When fluorite CoSi2 Σ3 (112)[1-10] symmetric tilt grain boundary with Al replacing Si (with 0.96 solute atoms per square nanometre) is calculated with r²SCAN (remark: not checked against measurements), the segregation energy from the same sort of site in bulk CoSi2 (negative if bound) (most stable site) is -0.58 eV.